Simulation summary

At the ωB97M-V/SMD//B3LYP-D4 level, Si–O bond cleavage in SiF3-OSi(OH)3 (a cluster model of SiO2) by OH⁻ in aqueous solution (no further explicit waters, etchant at 1 mol/L, associative path) (remark: this method missed its lab check; with so few waters the separated reactants lie too high, so the etchant seems too reactive) shows a G(reactant complex) − G(separated reactants) at 25 °C of -63.6 kJ/mol, a free energy of TS1 (Si–O formation with H transfer) relative to the isolated reactants at 25 °C of -57.8 kJ/mol, a Gibbs free energy of the intermediate (adduct) relative to the separated reactants at 25 °C of -135.0 kJ/mol, a free-energy change from the separated reactants to the second transition state (Si–O bond scission accompanied by hydrogen transfer) at 25 °C of -48.3 kJ/mol and a Gibbs energy ΔG of the post-reactive complex relative to the reactants at infinite separation (25 °C) of -93.8 kJ/mol.

According to optB88-vdW//rev-vdW-DF2, an adlayer of cod on Al/Cu-terminated η2-CuAl(001) (axes b < c < a) (1.48 nm² cell, cod: 1,5-cyclooctadiene) (remark: not checked against measurements) has an integral adsorption energy per adsorbate at 0.7 nm⁻² (negative if bound) of -1.54 eV, an integral adsorption energy per adsorbate at 1.4 nm⁻² (negative if bound) of -1.56 eV, an integral adsorption energy per adsorbate at 2.0 nm⁻² (negative if bound) of -1.55 eV and an integral adsorption energy per adsorbate at 2.7 nm⁻² (negative if bound) of -1.45 eV.

According to HSE06, Pb on Al's site in alpha-Al2O3 in R-3c (in its lowest form at each charge) (remark: not checked against measurements) has a relaxation volume (charge state -1, electron reservoir at the VBM) of 19.3 Å³, a charge-state -1 relaxation volume, Fermi level pinned to the conduction band edge of 11.0 Å³, a slope of defect formation energy vs. (001) biaxial tensile strain, charge state -1, Fermi level at VBM of -696 meV/% and a formation energy change per unit tensile strain under [100] uniaxial stress, q = -1, E_F at the valence band maximum of -244 meV/%.

According to LC-ωPBE-D3(BJ)/SMD//B3LYP-D4, aqueous Si-Si bond cleavage of SiH-Si by OH⁻ plus N(CH3)4⁺, ten-atom silicon cage capped with H, corner site, as on the (111) face (cluster model) (3 further explicit waters, etchant at 1 mol/L, its parts already together, associative path) (remark: this method missed its lab check) has a G(reactant complex) − G(separated reactants) at 25 °C of 23.3 kJ/mol, a G_rel of the 1st TS (forming Si–O bond, 25 °C, zero at separated reactants) of 55.7 kJ/mol, a Gibbs free energy of the first intermediate (adduct) relative to the separated reactants at 25 °C of 38.7 kJ/mol, a second-intermediate free energy referenced to the free reactants (bond broken, entering group bonded to the centre, 25 °C) of 42.2 kJ/mol, a Gibbs free energy of TS3 (H transfer) relative to the separated reactants at 25 °C of 64.2 kJ/mol and a Gibbs energy ΔG of the post-reactive complex relative to the reactants at infinite separation (25 °C) of -31.1 kJ/mol.

According to HSE06, a silicon vacancy close to the Si(111)/Si3N4 interface (7.0 Å into the Si from interface 1, at a site bonded to 4 Si) (remark: one site in one model; this method missed its lab check) has an isotropic part of the 29Si hyperfine tensor at the atom with the largest spin, charge state -1 of -446.3 MHz.

At the optB88-vdW//rev-vdW-DF2 level, hydrogen transfer to the surface (SiH3N(CH3)2* → SiH2N(CH3)2* + H*) on Si-terminated TaSi2(10-12) with an initial Si adatom density of 11.8 nm⁻² (1.53 nm² cell) (remark: the same calculation in rev-vdW-DF2 missed its lab check on clean surfaces' barriers; the saddle has no imaginary mode on a rigid slab) shows a forward activation barrier from the adsorbed reactant of 0.73 eV and an apparent activation energy relative to the gas-phase reactant of -0.37 eV.

According to PBEsol on r2SCAN+rVV10 geometries, perovskite SrTiO3 with 4 Sr replaced by Na and 4 Ti by Nb in a supercell of 8 formula units (one quasi-random cell, stress-free, space group P1, pseudocubic axes a ≤ b ≤ c) (remark: not checked against measurements) has a mean O Born charge Z* parallel to a of -3.14 e, a mean oxygen dynamical effective charge along the b axis of -3.05 e and an average Born effective charge of O along the c axis of -2.88 e.

According to HSE06, an interstitial Pt atom in ordered In0.125Al0.875N in Cm, monoclinic (an ordered alloy) (remark: a lower state may be missing; spin-orbit coupling matters here, and is left out; less sure for a partly filled d or f shell; the host's gap may be too narrow; this method missed its lab check) has a (4+/2+) level relative to the valence band maximum of 0.57 eV, a (4+/2+) level's depth below the conduction band minimum of 3.97 eV, a (2+/+) level relative to the valence band maximum of 0.95 eV, a (2+/+) level's depth below the conduction band minimum of 3.59 eV, a (+/0) level relative to the valence band maximum of 1.33 eV and a (+/0) level's depth below the conduction band minimum of 3.21 eV.

At the RPBE//rev-vdW-DF2 level, the reaction Ru(CH2CHCH2)2(cod)* → Ru(CH2CHCH2)2* + cod* on Ru(0001) precovered with 10.1 H per nm² (1.59 nm² cell, cod: 1,5-cyclooctadiene) (remark: the search may have missed a lower arrangement of the layer; DFT didn't follow the whole path; the reactant is unbound in this method, so this means little) shows a forward activation barrier from the adsorbed reactant of 2.05 eV.

According to RPBE ΔSCF on r2SCAN+rVV10 geometries, a surface Al atom (bonded to 6 Al, and to N of the adsorbate; 0.5 Å above the adsorbate-free surface's top heavy atom) beside intact adsorbed SiH3(NMe2) on bare Al(111) (coverage 0.91 per nm²) (remark: its lab check passed, but had no case like this) has an Al 2p3/2 core-level binding energy relative to E_F (calibrated against one experimental peak) of 73.12 eV and an Al 2p3/2 binding energy shift relative to the substrate peak of 0.48 eV.

At the level of a collision-limit estimate on ωB97M(2)//PBE0-D3(BJ), the gas-phase reaction NbF5(NCMe) → NbF5 + MeCN (NCMe: acetonitrile) (remark: not checked against measurements) shows a log10 of the upper limit to the high-pressure-limit rate constant (s⁻¹) at 200 °C of 7.9, a log10 of the upper limit to the high-pressure-limit rate constant (s⁻¹) at 300 °C of 9.5 and a log10 of the upper limit to the high-pressure-limit rate constant (s⁻¹) at 400 °C of 10.6.

According to RPBE on r2SCAN+rVV10 geometries, a short-circuited Ru(0001)/ZrO2(111)/Ru(0001) capacitor with a polar Pca2_1 film (6 cation planes thick, hcp Ru strained to fit the film, abrupt single-domain model, polarization counted from cubic fluorite, with 1/2 N added for each outermost cation at its top interface, at the top electrode) (remark: the same calculation in r2SCAN+rVV10 missed its lab check; includes any change in the interface's bonding) has a ΔΦ_B for electrons (P away from electrode − P toward electrode) of -0.11 eV.

At the ωB97X-D3(BJ) level, the reaction of Ti(CH3O)I3 with CH3OH to form Ti(CH3O)2I2 and HI in the gas phase shows a ΔS‡ (298 K, 1 bar, singlet path, vs. separated reactants) of -155.2 J/(mol K) and a ΔZPVE from the separated reactants to the singlet TS of -11.0 kJ/mol.

At the binary-encounter-Bethe (BEB) theory on Hartree-Fock orbitals with an ωB97M-V threshold level, gaseous Cu(acac)(py) (name: (acetylacetonato)(pyridine)copper) (remark: not checked against measurements; its ionization threshold is unsure) shows a maximum total EI cross section of 28.4 Å² and a peak position of the electron-impact ionization cross section of 88 eV.

According to DD-PBE0 on HSE06 geometries, a Be–vacancy defect pair (Be_C–V_C) in diamond (C) (charge -3, spin 1/2, about Cs symmetry, nucleus: C with 3 C at 1.49 to 1.52 Å, with the most spin, mean of 2 alike) has a carbon-13 contact hyperfine coupling of 197 MHz, an axial component b of the carbon-13 hyperfine tensor (A∥ = a + 2b) of 36.1 MHz and a Voronoi atomic spin population ρ of 0.334 electrons.

At the ωB97M-V//r2SCAN+rVV10 level, NO adsorbed on chlorinated rutile TiO2(110), with 2.6 terminal Cl and 2.6 bridging Cl per nm² (coverage 0.87 per nm², intact) (remark: not checked against measurements; depends on the slab's thickness) shows an electronic adsorption energy ΔE_ads, exothermic negative of -0.44 eV.

According to r2SCAN, a V_O–2F complex near the Al2O3/cation-terminated In0.5Ga0.5As(001) interface (0.1 Å into the In0.5Ga0.5As from interface 1, the upper cation-terminated (001) face of In0.5Ga0.5As against Al2O3) (remark: one site in one model; a nearby site is lower; a lower state of another sort isn't counted; not checked against measurements) has a binding energy (positive if bound) relative to 2 separate atoms of interstitial F 4.3 Å into the amorphous Al2O3 (Fermi level at the VBM of In0.5Ga0.5As) of 0.73 eV, a binding energy (positive if bound) relative to 2 separate atoms of interstitial F 4.3 Å into the amorphous Al2O3 (Fermi level at mid-gap of In0.5Ga0.5As) of 0.54 eV and a binding energy (positive if bound) relative to 2 separate atoms of interstitial F 4.3 Å into the amorphous Al2O3 (Fermi level at the CBM of In0.5Ga0.5As) of 0.35 eV.

At the PBEsol on r2SCAN geometries level, an interstitial Ge atom in tantalum nitride (Ta2N) in P-31m, trigonal (remark: not checked against measurements; a lower, disordered structure isn't counted; it pushes an atom of N off its site) shows an E_sol(Ge) vs. bulk Ge of 5.20 eV.

According to RPBE + harmonic transition-state theory, diffusion of interstitial S in Co in Fm-3m, cubic (ferromagnetic, under 1 bar of S2, as if the solution stayed dilute and no compound formed) (remark: not checked against measurements) has a log10 P (permeability in atoms/m/s, T = 100 °C) of -18.7, a log10 P (permeability in atoms/m/s, T = 400 °C) of -2.3 and a log10 P (permeability in atoms/m/s, T = 800 °C) of 5.4.

At the LDA on PBEsol geometries level, Ni72Al18C10 in amorphous form (melt-quenched, begun with parallel moments) (remark: some light atoms bonded to each other; a learned potential made the glass) shows an electronic density of states at the Fermi energy of 0.70 states/(eV atom).

At the LAK on r2SCAN geometries level, an In atom (bonded to 6 O; 2.86 Å from the defect) at an O vacancy (charge 0; the missing O was bonded to 1 In and 2 Ga; nearest metals In at 1.6 Å, Ga at 1.8 Å, Ga at 2.1 Å, In at 2.9 Å and In at 3.6 Å) in amorphous mixed oxide of indium, gallium and zinc in the atomic proportions 2:3:1 (remark: such values missed their lab check, which had only other elements; a learned potential made the glass; the sign means little, as η is near 1) shows a C_Q(¹¹⁵In) of -58 MHz.

According to LC-ωPBE-D3(BJ)/SMD//B3LYP-D4, the aqueous Si(OSiH3)F2-OSiH3 + F⁻ reaction (Si–O cleavage, SiO2 cluster model) (6 further explicit waters, etchant at 1 mol/L, associative path) (remark: this method missed its lab check) has a Gibbs energy of activation at 25 °C taken as the largest increase from the reactants or any preceding minimum of 44.2 kJ/mol and a log10 of the pseudo-first-order Eyring rate constant per bond in s⁻¹ at 25 °C and 1 mol/L etchant of 5.0.

At the r2SCAN-D4//ωB97X-D3(BJ) level, the gas-phase dissociation Ti(GeH3)(NMe2)3 → Ti(GeH3)(NMe2)2 + NMe2 (remark: not checked against measurements) shows a BDE(0 K) of 3.56 eV.

At the DD-PBE0 on HSE06 geometries level, a F–S defect pair (F_O–S_O) in monoclinic HfO2 (charge 0, spin 1/2, on the O site with 3 Hf at a mean 2.08 Å and the O site with 3 Hf at a mean 2.08 Å, about C1 symmetry, nucleus: Hf with 6 O at 2.03 to 2.32 Å and 1 S at 2.40 Å, 4.45 Å from the atom with the most spin) (remark: this charge is never the stable one) shows a Voronoi atomic spin population ρ of 0.006 electrons.

According to r2SCAN on r2SCAN+rVV10 geometries, a (10-10) slab in vacuum with 6 cation layers cleaved from bulk wurtzite GaN (space group P6_3mc) (2×1 cell, bare, doped with 1 Sc for Ga per 33 Å² cell, dopants in the second cation layer) (remark: the same calculation in r2SCAN+rVV10 missed its lab check) has an E_seg (vs. film center, < 0 favorable) of -0.035 eV per Sc.

At the PBEsol level, O interstitial at the (10-11) twin boundary in WC-type TaN (one solute atom per 0.90 nm²) (remark: not checked against measurements) shows a Rice-Wang embrittlement energy per solute atom, signed negative for embrittlers and positive for cohesion enhancers, solute at its lowest-energy site on either fracture surface of -2.67 eV.

According to r2SCAN on r2SCAN+rVV10 geometries, 2H-stacked WS2 (P63/mmc) in which iron substitutes for 4.17% of the tungsten atoms (impurity density 7.7×10²⁰ cm⁻³) (bulk layered crystal, periodic array of neutral dopants, at the undoped r2SCAN+rVV10 lattice, site symmetry -6m2, no spin-orbit coupling) (remark: not checked against measurements; another form is close in energy, and other methods may prefer it; the valence band edge is ill-defined) has a majority-spin Fe d level center in the VB relative to the VBM of -0.24 eV, a bottom of the majority-spin Fe d level in the valence band (above the valence band edge) of -0.29 eV, a maximum energy of the majority-spin Fe d level in the valence band, relative to the valence band maximum of -0.18 eV, an occupation of the majority-spin Fe d level in the valence band of 100 % and a share on Fe of the majority-spin Fe d level in the valence band of 30 %.

At the DD-RSH-CAM level, Fe on Mg's site in MgZn3Se4 in P-43m (an ordered alloy) (remark: less sure for a partly filled d or f shell; this method missed its lab check) shows a (+/0) level relative to the valence band maximum of 0.83 eV and a (+/0) level's depth below the conduction band minimum of 2.55 eV.

At the HISS level, an Al–O defect pair (Al_Zn–O_i) in indium gallium zinc oxide (InGaZnO4) in P2/m, monoclinic (with its cations ordered, net spin 1 μB at charge 0 and 0 μB at charge -1) (remark: one charge is never the lowest (negative U); such values missed their lab check) shows a FWHM at 0 K of the luminescence from hole capture by a centre of charge -1 of 0.46 eV.

At the r2SCAN level, a B–Li defect pair (B_Mg–Li_Mg) in magnesium oxide (MgO) in Fm-3m, cubic (charge 0, Cs symmetry) shows an average distance between the defect B atom and 3 neighboring O atoms of 1.408 Å, an average distance between the defect Li atom and 2 neighboring O atoms of 1.997 Å and a net integrated spin magnetization of 0 μB.

At the r2SCAN+rVV10 level, an isolated Ti adatom on a freestanding 2H-phase WSe2 monolayer biaxially stretched by 4% (remark: depends on the cell's size; the same atoms are lower as another defect; not checked against measurements) shows a formation energy of the neutral defect relative to hcp Ti of 2.84 eV.

At the rev-vdW-DF2 level, AlH2(dmap) adsorbed on Al-terminated Ni2Al3(10-11) (dmap: 1-dimethylamino-2-propoxide) shows a shortest bond between an Al atom of the adsorbate and an Al atom of the surface of 2.61 Å, a shortest Al-Ni distance (adsorbate Al, surface Ni) of 2.66 Å, a shortest O-Al distance (adsorbate O, surface Al) of 1.89 Å, a shortest H-Al distance (adsorbate H, surface Al) of 1.74 Å, a maximum C-C bond length within the adsorbate of 1.53 Å and a r(Al–O) within the adsorbate of 1.89 Å.